According to B2GP-PLYP-D3(BJ)//ωB97X-D3(BJ), the SiH + OH dissociation channel of the isolated SiH(OH) molecule (remark: not checked against measurements) has a bond dissociation energy at 0 K of 5.07 eV.
According to r2SCAN+rVV10, the reaction O-[C3H9Si]* + AlMe2(OiPr) → O-AlMe(OiPr)* + [C3H9Si]Me (AlMe2(OiPr) = isopropoxodimethylaluminium) at a full inhibitor layer of (dimethylamino)trimethylsilane (bound by SiMe3(NMe2) + H* → SiC3H9* + C2H7N; 2.7 per nm²), less one molecule per cell, on amorphous Al₂O₃ film surface with an areal OH density of 7.2/nm² (1.11 nm² cell) (remark: one patch of a glass that a learned potential made; the slab has a lower form) has a Bader charge of the reacting O atom at the transition state of -1.72 e, a Bader charge of the reacting Si atom at the transition state of 2.94 e, a Bader charge of the reacting Al atom at the transition state of 2.50 e and a Bader charge of the reacting C atom at the transition state of -0.79 e.
At the B3LYP-D4/C-PCM level, the intermediate in the aqueous oxidation of the Ge-Ge bond of GeH(SiH3)2-GeH3 (a cluster model of SiGe) by HO2⁻ (3 further explicit waters, etchant at 1 mol/L, multistep oxidation; at this point: with the bond broken and nothing in its place) shows a r(Ge–Ge_leaving) of 4.333 angstrom.
According to r2SCAN with semicore states, a Zn atom (bonded to 4 O at 1.92 to 2.09 Å) in amorphous In-Zn oxide (In:Zn = 1:2) (defect-free, quenched sample 2) (remark: such values missed their lab check; a learned potential made the glass) has a ⁶⁷Zn quadrupole coupling C_Q (eQV_zz/h) of 21.8 MHz.
At the LAK on r2SCAN geometries level, an O atom (bonded to 1 In, 1 Ga and 1 Zn; 3.66 Å from the defect) at an O vacancy holding two H (charge +2; as one H on metal and a hydroxyl; the missing O was bonded to 2 Ga and 1 Zn; nearest metals Ga at 1.8 Å, Zn at 1.9 Å, Ga at 2.0 Å, Ga at 3.2 Å and Ga at 3.4 Å) in amorphous In-Ga-Zn oxide (In:Ga:Zn = 1:1:4) (remark: such values missed their lab check; a learned potential made the glass) shows a C_Q(¹⁷O) of -4.16 MHz.
According to r2SCAN + spin-orbit coupling + Boltzmann transport with a constant mean free path, ScPdSn in P-62c (r2SCAN structure) (remark: the same calculation in r2SCAN missed its lab check; so anisotropic that a polycrystal's value can lie far from the mean) has a Hall carrier concentration nH at 295 K (from the magnitude of the mean RH) of 2.72 ×10²² cm⁻³ and a Hall mobility per nm of mean free path at 295 K of 0.541 cm2/V·s.
At the r2SCAN on r2SCAN+rVV10 geometries level, a surface O atom (bonded to H and Si; 3.3 Å below the surface's top heavy atom; one of 4 alike) of trimethylsilylated α-cristobalite SiO₂(101) (2.4 OSiMe3/nm², 2.4 OH/nm²) (remark: one of several forms of this termination) shows a Bader charge on O in the ground state of -1.46 e, a final-state Bader charge of O, including the core-hole charge of -0.98 e and a max–min spread in initial-state O 1s chemical shifts among like atoms of 0.09 eV.
According to TASK on r2SCAN geometries, Si (Fd-3m) with Ga on 0.463% of the Si sites (2.3×10²⁰ cm⁻³) (periodic array of neutral dopants, at the undoped r2SCAN lattice, no spin-orbit coupling) (remark: the same calculation in HSE06 missed its lab check) has a calculated change in Eg on adding as many holes to the undoped host in jellium of 0.005 eV, an optical mass m_opt with the acceptors replaced by host atoms and jellium at the same hole count of 0.305 m₀ and an unscreened Drude plasma frequency of the pure host with equivalent jellium-compensated hole doping of 1.02 eV.
According to r2SCAN+rVV10, the previously adsorbate-free (10-10) face of AlN loaded with 3.2 HCl per square nanometer (0.93 nm² cell) (remark: from a provisional projection) has an avg. ICOHP (Al–N back bonds, intact), before modification, surface Al binding 1 added Cl of -6.41 eV and an ICOHP_avg,after of retained Al–N back bonds for surface Al coordinated by 1 added Cl of -5.37 eV.
At the PBE0-D3(BJ)//ωB97X-D3(BJ) level, the gas-phase dissociative ionization e⁻ + GaMe2F → GaMeF + CH3⁺ + 2 e⁻ (remark: not checked against measurements) shows a thermochemical threshold Eth(0 K) of 13.10 eV.
At the r²SCAN level, amorphous gallium zinc oxide (Ga:Zn = 2:1 in atomic ratio) with interstitial hydrogen (charge -1, with H bonded to Ga at 1.56 Å, Ga at 2.04 Å, and 2.35 Å from the nearest O) (remark: a learned potential made the glass; this method's wavenumbers just missed their lab check) shows a highest-frequency H vibrational mode (harmonic) of 1955 cm-1 and a Bader charge on H of -0.44 e.
According to rev-vdW-DF2, CC(O)O* → CO₂* + C* on Ir(211) has a carbon–carbon distance in the transition structure (bond being broken) of 2.14 angstrom, a magnitude of the TS imaginary frequency with the slab atoms held fixed of 440 cm-1, a net Bader charge of the adsorbate at the transition state of -0.73 e and a zero-point energy correction to the forward activation energy of -0.08 eV.